Computed values

When an As vacancy (VAs) in MgGeAs2 (I-42d) is calculated with r2SCAN with HSE06 band edges, the emission bandwidth at 300 K for electron capture by a center of charge 0 is 0.23 eV. We ran HSE on the S–Zr complex (SN–ZrAl) in AlN (remark: shallow levels aren't counted) and found that its upper limit of the stable charge-state range is 2 e and its lowest stable q is -1 e. When Al on Hf's site next to Si on Hf's site in monoclinic HfO2 (P21/c) is calculated with HSE (remark: the host may rearrange around Al_Hf–Si_Hf(+2); the host may rearrange around Al_Hf(+1)), the binding energy (> 0 is attractive) for (Al_Hf–Si_Hf)²⁺ formed from Al_Hf⁺ + Si_Hf⁺ is 0.71 eV. We ran r²SCAN on V_O-mediated N_O diffusion in ZrO2 (monoclinic, +1 charge state) (remark: this method missed its lab check) and found that its ΔE_m for migration in the (1 0 0) plane is 2.10 eV. When a P vacancy (VP) in K3AlP2 (P-1) (site 2i at 0.41 0.41 0.96, in the growth that favours it most) is calculated with r2SCAN+rVV10 with HSE06 band edges (remark: further charges may be stable), the midgap formation energy is 0.83 eV. When Pt3Ge(11-1) (C2/m) (top layer Pt, then PtGe) is calculated with r²SCAN, the mean of the two principal surface stresses (tension positive) is 4.6 N/m. When Ag2SnSe3(110) (Imm2) (top layer half a layer of Ag, then Se and Ag and, on the other side, top layer half a layer of Ag, then Se and Sn) is calculated with r2SCAN+rVV10, the mean surface energy γ is 0.50 J m-2 and the half the trace of the mean surface stress tensor (tensile positive) is 0.3 N/m. When a Ca antisite on the Te site (CaTe) in CaTe2O5 (P21/c) (site 4e at 0.35 0.14 0.49, in the growth that favours it most) is calculated with r2SCAN with HSE06 band edges (remark: further charges may be stable), the defect formation energy at the valence band maximum (q = 0) is 2.74 eV, the defect formation energy at the valence band maximum (q = -1) is 4.54 eV and the defect formation energy at the valence band maximum (q = -2) is 6.57 eV. When the (001) surface of Hf3ZrGa2 (Fmm2) (ending in 2 Hf over Hf) is calculated with r²SCAN, the work function φ is 3.53 eV. We ran HSE on N on O's site next to Ti on Hf's site in HfSiO4 (I41/amd) and found that its binding energy (> 0 is attractive) for (N_O–Ti_Hf)³⁻ formed from N_O⁻ + Ti_Hf²⁻ is -1.11 eV. When MnPd12Ag3 (P4/mmm) is calculated with r²SCAN, the formation energy is -0.12 eV per atom. We ran r²SCAN on Li4TaO5(100) (I4/m) (top layer Li, then O and, on the other side, top layer LiO, then TaO) and found that its mean surface energy γ is 0.62 J m-2 and its half the trace of the mean surface stress tensor (tensile positive) is 0.5 N/m.